DFT results

At the r2SCAN+rVV10 level, Fm-3m KBr(100) on Pmc21 AlGaN2(010) [wurtzite (10-10)] shows a work of separation of 0.434 J/m², a shortest distance across of 2.68 Å and an interface dipole of -1.67 eV. According to r2SCAN+rVV10, CsICl₂ (11-20) on a ThOTe (001) substrate has a work of separation of 0.201 J/m², a shortest distance across of 3.72 Å and an interface dipole of -0.0117 eV. According to r2SCAN+rVV10, TaMoN (001) on a Sc₂Si₂O₇ (010) substrate (remark: this method failed a lab check: work of separation) has a work of separation of 1.76 J/m². At the r2SCAN+rVV10 level, P4/mmm MnIr(112) on P63/mcm Hf5Si3(10-10) shows a work of separation of 4.91 J/m², a shortest distance across of 2.34 Å and a contact potential of 0.480 eV. According to r2SCAN+rVV10, MoO₃ (100) on a CaF₂ (111) substrate, fit 2 has a work of separation of 0.160 J/m², a shortest distance across of 2.61 Å and an interface dipole of -0.204 eV. According to r2SCAN+rVV10, V₃Ge (100) on a Pb (100) substrate, fit 3 has a work of separation of 2.13 J/m², a shortest distance across of 2.80 Å and a contact potential of -0.127 eV. At the r2SCAN+rVV10 level, NaCl-type scandium bismuthide shows a volume of 26.8 Å³ per atom. According to r2SCAN+rVV10, P-6m2 WN(0001) on I-42d CuAlSe2(103) (remark: this method failed a lab check: work of separation) has a work of separation of 2.87 J/m². According to an estimate of the branch point (r2SCAN+rVV10), In₃AsP₂ (space group Cc) has a height of the branch point above the valence-band top of 0.47 eV. According to dielectric-dependent PBE0, a Ba₂Ta₂O₇ gate dielectric on GaN (remark: a learned potential made the glass) has a theoretical insulator gap of 6.22 eV. According to r2SCAN meta-GGA, a HfO₁.₂₂N₀.₅₂ gate dielectric on 4H-SiC (remark: a learned potential made the glass) has an insulator density of 9.63 g/cm³ and an insulator's optical permittivity of 5.17. According to r2SCAN+rVV10 with HSE06 band edges, SiSe₂ (010) grown on InAs (110) has a valence offset (film less substrate) of -1.40 eV and a conduction offset (film less substrate) of 0.963 eV.